PtHfO4 [#65]
functional: a fit to the RPA's screening (on r2SCAN's bands)
range-separation parameter μ: 1.45 Å⁻¹

Pd4Cu2AgH3 [I4mm]
functional: r2SCAN+rVV10
atomic volume: 10.8 Å³/atom

SrCo2(AsO4)2 [#2]
functional: r2SCAN+U
density: 4.81 g/cc
energy above the convex hull of competing phases: -10 meV per atom

La2Be2SiO7 [#113]
functional: hybrid DFT (HSE06)
atomic volume: 11.7 Å³/atom

Mn3As2 [Ibam]
functional: DFT (r2SCAN)
density: 5.02 g/cc
cohesive energy Ec: 3.52 eV atom⁻¹

hafnium silicate [#141]
functional: DD-r2SCANH with spin-orbit coupling
DD-r²SCANH Eg(min. direct) − Eg(fundamental): 0.40 eV

Pb4La4Ti7O24 [P-3], (10-10) surface
functional: DFT (r2SCAN)
surface formation energy: 1.08 J/m²

Ag4NiCo2MnO8 [P2/m]
functional: r2SCAN+U, quasi-harmonic to first order
r2SCAN+U mean linear CTE at 300 K: 10.1 ppm/K
r2SCAN+U mean CLTE, 300 K to 1000 K: 12.3 ppm/K
mean Grüneisen coefficient at 300 K using Hubbard-corrected r2SCAN: 1.62
thermal pressure coefficient (∂P/∂T)_V at 300 K (r2SCAN+U): 4.51 MPa/K

BaSr3Sc2Ta2O12 [Pn-3], (201) surface
functional: DFT (r2SCAN)
surface formation energy: 1.54 J/m²

SrTa4O11 [P6322], (21-30) surface
functional: DFT (r2SCAN)
surface formation energy: 1.24 J/m²

Cu3Ga5Al3 [#107]
functional: DFT (r2SCAN)
density: 6.13 g/cc
energy above the convex hull of competing phases: 99 meV per atom
cohesive energy Ec: 3.37 eV atom⁻¹
density of states at the Fermi level: 0.28 per eV per atom

Zn5Ga12O2N14 [#44]
functional: DFT (r2SCAN)
density: 5.34 g/cc
cohesive energy Ec: 4.05 eV atom⁻¹

TiMo2 [P-3m1]
functional: r2SCAN+rVV10
atomic volume: 15.6 Å³/atom

HfNb2CN2 [#164]
functional: DFT (r2SCAN)
density: 9.93 g/cc
energy above the convex hull of competing phases: 62 meV per atom
cohesive energy Ec: 7.32 eV atom⁻¹
density of states at the Fermi level: 0.36 per eV per atom

Na3CaFe2(PO4)3 [#167]
functional: r2SCAN+U
E(lowest non-FM order) − E(FM): -4 meV per magnetic atom

Sc6TeO12 [#148]
functional: hybrid DFT (HSE06)
calculated smallest direct gap: 5.47 eV

MgZr3O [#63]
functional: DFT (r2SCAN)
modulus of rigidity (G): 67 GPa
modulus of elasticity in tension: 167 GPa

Ni3O4 [#65]
functional: r2SCAN+U
thermal-conductivity-weighted median phonon mean free path Λ50 at 300 K (Boltzmann transport, r2SCAN with Hubbard U): 59.2 nm
r2SCAN+U BTE 4ph share of heat-carrying phonon scattering at T = 300 K: 3.5 %

Ge2AsO6 [#136]
functional: DFT (r2SCAN)
calculated band gap: 0.00 eV

Cs2SnBr2F2 [#62]
functional: DFT (r2SCAN)
bulk modulus B: 11 GPa

Mg19Zn8N18 [#157]
functional: Meep, on r2SCAN with the gap of HSE06
WGP ER (λ = 193 nm): 29.4 dB
wire-grid transmittance T at λ = 193 nm: 28 %

Ag2PdO3 [#155]
functional: DFT (r2SCAN)
density: 7.66 g/cc
energy above the convex hull of competing phases: 31 meV per atom
cohesive energy Ec: 3.36 eV atom⁻¹

MgTiB4 [P6/mmm]
functional: DFT (r2SCAN)
α²F-weighted log-average phonon energy from r2SCAN: 60.3 meV
clean-limit London penetration depth (r2SCAN): 53 nm
clean-limit coherence length (r2SCAN): 2892 nm
spread of SC gap Δ(k) over the FS, r2SCAN: 362 %
twice the first moment of the Eliashberg function α²F(ω) in r2SCAN: 1520 meV²

ThHg2 [#194]
functional: linear response in r2SCAN
λep (r2SCAN): 0.23